vdW-DF2 run on K2CaHfSe4 [No. 10], Rb atom occupying a K lattice site (site 2 of 2), substituted fraction x = 1/8 (remark: doubtful: it includes the strain energy of another functional's geometry) finished: ΔE_sub = 0.3 eV
PET-MAD-S 1.6 (machine-learned potential) run on GeSi2 [Fmmm], In substituting for Ge (next to 2 Ge and 2 Si), 1 in 12 finished: ΔE_sub = 0.8 eV